{"formula": "Ag3Sc3TiSe8 (silver scandium titanium selenide)", "sg": "R-3m, No. 166", "xc": "hybrid DFT (HSE06)", "calculated Eg [eV]": 1.16}
{"formula": "RbLiCoO3 (rubidium lithium cobalt oxide)", "sg": "Cmcm, No. 63", "xc": "r2SCAN+U", "n-type DOS effective mass [m₀]": 4.0, "conduction band effective density of states Nc at 300 K [cm⁻³]": 2e+20, "energy separation to the next conduction band of the same spin [eV]": 1.17, "hole effective mass mp* [m₀]": 8.6, "valence band DOS mass [m₀]": 15, "VB effective density of states at 300 K [cm⁻³]": 1.4e+21}